MnO₆Sr₂Ti [No. 225]; r2SCAN+U and HSE06; low-frequency dielectric constant: 56.9; vs experiment: MnO6Sr2Ti (double perovskite, I4/m): static permittivity = 98 (ceramic, intrinsic, approximate, grain boundary and electrode contributions excluded)
Co₂CrS₄ [No. 74]; r2SCAN and HSE06; low-frequency dielectric constant: 11.8
SrMgNiH4 [P213]; r²SCAN; low-frequency dielectric constant: 17.4
AlBa₄O₈Sb [No. 65]; r²SCAN; low-frequency dielectric constant: 18.0